| compound | symmetry | case | theory | result |
|---|---|---|---|---|
| monoclinic Gd<sub>4</sub>S<sub>3</sub>Br<sub>6</sub> | No. 15 | - | PBE+U | heat of formation -2.3 eV/atom |
| monoclinic Cd<sub>5</sub>HgS<sub>6</sub> | No. 8 | (001) in-plane biaxial strain of +1% | PET-OMat-S+D3(BJ) (machine-learned potential) | volume per atom 26 Å³ per atom |
| CaZn3O4 | Amm2 | - | r²SCAN | average electron effective mass 0.26 m₀ |
| monoclinic Sc<sub>4</sub>InYN<sub>6</sub> | No. 8 | - | GGA-PBEsol | average distance from the Y site to its 6 nearest neighbors 2.346 Å |